{"formula": "the gas-phase abstraction Ru(Me-amd)2(CO)2 + H → Ru(CH3NC(CH2)NCH3)(Me-amd)(CO)2 + H2", "case": "Me-amd: N,N'-dimethylacetamidinate", "xc": "PW6B95-D3(BJ)//ωB97X-D3(BJ)", "remark": "the same calculation in ωB97M-V missed its lab check on activation energies", "activation enthalpy at 298 K (from separated reactants, doublet path) [kJ/mol]": 20.7}
{"formula": "amorphous Si3N4, surface groups: 4.3 NH2/nm² + 4.3 NH/nm²", "case": "Mo(CO)6 adsorbed on a full inhibitor layer of 1,2,4-triazole (bound by triazole + NH2* → C2H2N3* + NH3; 3.4 per nm²), 1.16 nm² surface unit cell, gas-phase pressure of 10 Pa", "xc": "transition-state theory on r2SCAN+rVV10", "remark": "not checked against measurements; one patch of a glass that a learned potential made; the slab has a lower form; with estimated vibrations", "log10 of the equilibrium fractional coverage by the intact molecule, ignoring reactions (250 °C)": -7.0}
{"formula": "hydroxyl-terminated monoclinic HfO2 (-111) (terminal OH: 2.3 nm⁻², bridging OH: 2.3 nm⁻², H2O: 2.3 nm⁻²)", "case": "surface O atom (bonded to H and 2 Hf; donating an H bond to O; 1.0 Å below the surface's top heavy atom; one of 3 alike)", "xc": "PBEsol ΔSCF on r2SCAN+rVV10 geometries", "remark": "its lab check passed, but had no case like this", "core-level O 1s binding energy (from the vacuum level, calibrated to one measured line) [eV]": 536.33, "core-level O 1s binding-energy shift (relative to the substrate's own line) [eV]": 1.45}
{"formula": "ZnO:Mg (50 cat%), layered hexagonal structure with the layers fixed flat", "case": "in-plane cell vectors of the wurtzite phase's (0001) plane scaled by -3% biaxial strain, one special quasi-random Zn24Mg24O48 cell", "xc": "HSE06 on r2SCAN+rVV10 geometries", "remark": "this method missed its lab check", "calculated band gap (counting any defect levels) [eV]": 3.54}
{"formula": "gaseous W(CO)5(NMe3)", "xc": "ωB97M-V//PBE0-D3(BJ)", "ground-state spin multiplicity": 1}
{"formula": "aqueous Si-H bond oxidation with AcOOH as the oxidant in the Si(GeH3)F2-H cluster used to model SiGe", "case": "3 additional explicit water molecules, 1 M etchant, stepwise oxidation", "xc": "r2SCAN-D4/SMD//B3LYP-D4", "remark": "this method missed its lab check", "Gibbs energy barrier at 25 °C (largest rise from the reactants or any minimum reached first) [kJ/mol]": 25.2, "log10 of the Eyring rate per bond in s⁻¹ (25 °C, 1 mol/L of etchant)": 8.4}
{"formula": "bare cobalt(0001)", "case": "reaction hexyne → C6H9* + H* (by C-H scission; hexyne = 3-hexyne), 0.84 nm² surface unit cell, gas-phase pressure of 10 Pa", "xc": "transition-state theory on rev-vdW-DF2//r2SCAN+rVV10", "remark": "this method missed its lab check on sticking probabilities", "Arrhenius activation energy of the reaction from the adsorbed state (250 °C) [eV]": 0.39, "log10 of the rate constant of the reaction from the adsorbed state in s⁻¹ (250 °C)": 9.6, "log10 of the reverse rate constant in s⁻¹ (250 °C)": 9.4, "log10 of the reaction probability per collision (250 °C)": 0.0}
{"formula": "bare ruthenium(0001)", "case": "reaction [C6H17N2Si]* + Ru(dmbd)(CO)3 → [C6H17N2Si]Ru(dmbd)(CO)2* + CO (Ru(dmbd)(CO)3 = tricarbonyl(2,3-dimethylbutadiene)ruthenium) at a full inhibitor layer of bis(dimethylamino)dimethylsilane (bound by SiMe2(NMe2)2 → SiC6H17N2* + ½ H2; 1.9 per nm²), A = 1.57 nm² per cell", "xc": "optB88-vdW//r2SCAN+rVV10", "remark": "not checked against measurements", "reaction energy (from the separated reactants to the adsorbed products) [eV]": 0.57, "reaction energy (from the separated reactants to the separated products) [eV]": 0.81}
{"formula": "wurtzite Al0.67Sc0.33N with Zn on 8.33% of the cation sites and Si on 8.33% of the cation sites", "case": "stress-free, one quasi-random Al24Sc16Si4Zn4N48 cell", "xc": "LDA", "static permittivity perpendicular to c (at fixed strain)": 10.25, "static permittivity along c (at fixed strain)": 14.90}
{"formula": "gas-phase reaction PdCp(allyl) + H2O → PdCp(OH) + propene", "xc": "PBE0-D3(BJ)", "remark": "not checked against measurements; the saddle lies below the separated products; the products need a change of spin; the barrier from the reactants' complex may be much higher", "activation enthalpy at 298 K (one step, from separated reactants) [kJ/mol]": 91.8, "activation entropy at 298 K and 1 bar (one step, from separated reactants) [J/(mol K)]": -149}
{"formula": "the gas-phase reaction Ta(NMe2)3 → Ta(NMe2)2 + NMe2", "xc": "a collision-limit estimate on CCSD(T)//PBE0-D3(BJ)", "remark": "not checked against measurements", "log10 of an upper bound on the high-pressure rate constant in s⁻¹ (200 °C)": -20.9, "log10 of an upper bound on the high-pressure rate constant in s⁻¹ (300 °C)": -13.8, "log10 of an upper bound on the high-pressure rate constant in s⁻¹ (400 °C)": -8.9}
{"formula": "silanol-terminated alpha-quartz SiO2(0001) (9.7 OH nm⁻², all geminal)", "case": "ordered monolayer of the aminosilane C16H37NSi (O-H* + R-SiMe2(NMe2) → O-SiMe2R* + HNMe2, R = dodecyl), packing density 1.95 molecules/nm², 2 per supercell", "xc": "rev-vdW-DF2", "remark": "this kind of calculation missed its lab check", "monolayer thickness (from the uncoated surface's top atom to the molecules', not counting H) [Å]": 8.1}
{"formula": "bare rutile TiO2(110)", "case": "surface Ti atom (bonded to 6 O; 1.1 Å below the surface's top heavy atom; one of 6 alike)", "xc": "r2SCAN ΔSCF on r2SCAN+rVV10 geometries", "remark": "its calibration, in a metal, may not carry over; less sure for a transition metal in a compound", "core-level Ti 2p3/2 binding energy (from the vacuum level, calibrated to one measured line) [eV]": 463.20}
{"formula": "the reaction W(C2H5)* → W* + C2H5* on W(110)", "xc": "rev-vdW-DF2", "remark": "this method puts whole depositions too far uphill", "reaction energy (each species adsorbed separately) [eV]": -0.27}
{"formula": "Ga0.75Sc0.25N:La (12.5 cat%), layered hexagonal structure with the layers fixed flat", "case": "cell and ions relaxed to zero stress, single Ga30Sc12La6N48 SQS cell", "xc": "HSE06 on r2SCAN+rVV10 geometries", "remark": "not checked against measurements", "highest filled level relative to the wurtzite phase's (aligned at the anions) [eV]": 0.47, "lowest empty level relative to the wurtzite phase's (aligned at the anions) [eV]": -0.11}
{"formula": "amorphous mixed oxide of indium, gallium and zinc in the atomic proportions 1:3:6", "case": "Zn atom (bonded to 4 O; to 5 O without the defect; 3.78 Å from the defect) at an O vacancy holding one H (charge -1; as H on metal; the missing O was bonded to 2 Ga and 2 Zn; nearest metals Ga at 1.3 Å, Zn at 1.8 Å, Zn at 2.0 Å, Zn at 3.1 Å and Ga at 3.6 Å)", "xc": "LAK on r2SCAN geometries", "remark": "such values missed their lab check; a learned potential made the glass; metals trap two of the electrons, and in HSE06 such forms are almost never as stable as charge +1; includes a lasting rearrangement of the glass", "quadrupole coupling C_Q of ⁶⁷Zn [MHz]": -13.7}
{"formula": "diamond cubic Si", "sg": "Fd-3m", "case": "interstitial Ru, charge -1, spin 1/2, about D2d symmetry, nucleus: Si with 4 Si at 2.35 to 2.38 Å and 1 Ru at 2.68 Å, 2.68 Å from the atom with the most spin, mean of 2 alike", "xc": "HSE06", "remark": "the isotropic part lacks core polarization", "isotropic ²⁹Si hyperfine coupling a [MHz]": -6.59, "axial ²⁹Si hyperfine coupling b (A∥ = a + 2b) [MHz]": -0.26}
{"formula": "GaInO4Zn", "sg": "P2/m", "case": "Co incorporated on the Ga sublattice, Ga and Zn ordered in rows, charge +1, spin 3/2, about Cs symmetry, nucleus: O with 1 Co at 1.84 Å and 3 In at 2.31 to 2.32 Å, 1.84 Å from the atom with the most spin", "xc": "r2SCAN on HSE06 geometries", "remark": "the ground state is unsure", "quadrupole coupling eQVzz/h of ¹⁷O [MHz]": -5.75, "net spin on the atom (in its Voronoi cell) [electrons]": 0.001}
{"formula": "B2 AlNi", "case": "P incorporated on the Ni sublattice", "xc": "PBEsol", "remark": "not checked against measurements", "change in formation energy at a hydrostatic volume change of -1.5% [meV]": 82, "change in formation energy at a hydrostatic volume change of +1.5% [meV]": -81, "change in formation energy at -2% biaxial strain in the (001) plane [meV]": 58, "change in formation energy at +2% biaxial strain in the (001) plane [meV]": -99, "change in formation energy at -1% strain under uniaxial stress along [100] [meV]": 9, "change in formation energy at +1% strain under uniaxial stress along [100] [meV]": -12}
{"formula": "polar Pca2₁ phase of HfO2 with 6.25 cat.% Ti", "case": "(001) film with ε_xx = ε_yy = -3% in the film plane, one Hf30Ti2O64 SQS supercell, all polar units switched together via the tetragonal phase", "xc": "LDA", "remark": "not checked against measurements; the tetragonal structure is no minimum here, so the path may pass by others", "switching barrier [meV per formula unit]": 86.7, "energy of the reversed state relative to the start, with the dopants left in place [meV per formula unit]": 2.1, "spontaneous polarization (half the charge switched along c) [μC/cm²]": 66.6}
{"formula": "In,Ta-codoped polar orthorhombic ZrO2 (Pca2₁) with 6.25% In and 6.25% Ta on the cation sites", "case": "zero stress, single Zr28In2Ta2O64 SQS, single domain, axis 1 ∥ long axis, axis 3 ∥ P (fluorite reference)", "xc": "PBEsol", "remark": "not checked against measurements", "piezoelectric constant d33 [pm/V]": -2.5, "piezoelectric constant d31 [pm/V]": -3.8, "piezoelectric constant d32 [pm/V]": -2.5, "piezoelectric constant d15 [pm/V]": -3.5, "piezoelectric constant d24 [pm/V]": 9.5, "piezoelectric constant d33,f of a clamped film (along c) [pm/V]": -4.45}
{"formula": "Ga2O3 (amorphous)", "case": "Ga atom (neighbours O at 1.85, 1.88, 1.91, 1.95 and 2.03 Å; nearest metal Ga at 2.85 Å; 5.25 Å from the defect) at an O vacancy holding one H (charge 0; as H on metal; the missing O was bonded to 3 Ga; nearest metals Ga at 1.8 Å, Ga at 2.2 Å, Ga at 2.2 Å, Ga at 3.0 Å and Ga at 3.2 Å)", "xc": "r2SCAN", "remark": "a learned potential made the glass; this form is never the stable one in HSE06", "net s spin on the atom (in its PAW sphere) [electrons]": 0.003, "net p spin on the atom (in its PAW sphere) [electrons]": 0.002, "net d spin on the atom (in its PAW sphere) [electrons]": 0.001}
{"formula": "SiH2Cl2 on the rutile SnO2 (110) surface, bare", "case": "associative (non-dissociative) adsorption at 0.78 nm⁻²", "xc": "ωB97M-V//r2SCAN+rVV10", "remark": "not checked against measurements; depends on the slab's thickness; at best metastable, as a reacted form is lower in r2SCAN+rVV10", "adsorption energy (negative if bound) [eV]": -1.25}
{"formula": "Be-alloyed rock-salt MgO containing 4 Be in place of Mg per 16 formula units", "case": "coherent (111) epilayer on NbN, single SQS cell with P1 symmetry", "xc": "r2SCAN+rVV10", "remark": "not checked against measurements; the rock-salt cell is probably only metastable; the rock-salt cell is far from its ideal form; for one orientation of the dopants", "mean bond length of Be [Å]": 1.675, "shortest bond of Be [Å]": 1.572, "effective coordination number of Be": 3.6, "largest displacement of Be from its ideal site [Å]": 1.14, "mean bond length of Mg [Å]": 1.980, "shortest bond of Mg [Å]": 1.899}
{"formula": "Ti at the Σ5 symmetric tilt grain boundary on the (310) plane with [001] tilt axis in fcc Ir", "case": "one solute per 0.94 nm² of GB, occupying the Ir site that is most compressed", "xc": "r2SCAN", "remark": "this method missed its lab check", "segregation energy from a substitutional site in bulk Ir (negative if bound) [eV]": -0.24}
{"formula": "yttrium aluminum garnet (Al5O12Y3)", "case": "C interstitial", "xc": "HSE06", "remark": "a lower state may be missing; the host's gap may be too narrow; this method missed its lab check", "transition level above valence band (0/-1) [eV]": 4.28, "transition level below conduction band (0/-1) [eV]": 2.02, "transition level above valence band (-1/-2) [eV]": 4.78, "transition level below conduction band (-1/-2) [eV]": 1.51}
{"formula": "porous organosilica glass (SiCOH) with Me/Si = 2/3 (simulation cell: Si27C18O45H54)", "case": "reaction Si-O + NH3 → Si-NH2 + H-O of one molecule with one Si-O bond, mean value for 3 representative bonds", "xc": "rev-vdW-DF2 on r2SCAN+rVV10 geometries", "remark": "barely checked against measurements; the glass is a bond-switching model; probably about 0.2 eV too low, to judge by coupled cluster on molecules", "transition-state energy (relative to the free gas and the empty glass) [eV]": 1.49, "activation barrier (from the molecule's lowest state beside the bond) [eV]": 1.59}
{"formula": "gaseous C(OH)", "case": "name: hydroxocarbon", "xc": "r2SCAN-D4//ωB97X-D3(BJ)", "remark": "not checked against measurements", "vertical ionization energy [eV]": 8.83, "adiabatic ionization energy [eV]": 8.24}
{"formula": "dissociative attachment process e + SiOF(OH) → O⁻ + SiF(OH) in the gas phase", "xc": "r2SCAN-D4//ωB97X-D3(BJ)", "remark": "not checked against measurements", "thermochemical threshold energy at 0 K [eV]": 4.16}
{"formula": "periclase (MgO)", "case": "B incorporated on the Mg sublattice adjacent to a H interstitial, charge +2, atom: B with 3 O at 1.39 to 1.40 Å and 3 Mg at 2.39 to 2.42 Å, part of the defect", "xc": "HSE06 ΔSCF on r2SCAN geometries", "remark": "such values missed their lab check, which had only other elements", "core-level B 1s binding-energy shift (relative to B on Mg's site at charge +1) [eV]": 0.29}
{"formula": "amorphous mixed oxide of indium, gallium and zinc in the atomic proportions 1:3:2", "case": "Zn atom (bonded to 4 O; 3.62 Å from the defect) at an O vacancy holding one H (charge +1; as H on metal; the missing O was bonded to 1 Ga and 3 Zn; nearest metals Ga at 1.7 Å, Zn at 2.1 Å, Zn at 2.1 Å, Zn at 2.3 Å and Ga at 3.0 Å)", "xc": "r2SCAN", "remark": "such values missed their lab check; a learned potential made the glass", "quadrupole coupling C_Q of ⁶⁷Zn [MHz]": -19.5, "field-gradient asymmetry η": 0.36}
{"formula": "Ti2Ni-type CoHf2", "case": "r2SCAN lattice parameters and atomic positions", "xc": "HSE06", "ballistic conductance per area (across the (001) plane) [×10¹⁵ S/m²]": 0.297, "ballistic conductance per area (across the (110) plane) [×10¹⁵ S/m²]": 0.337, "ballistic conductance per area (across the (111) plane) [×10¹⁵ S/m²]": 0.359}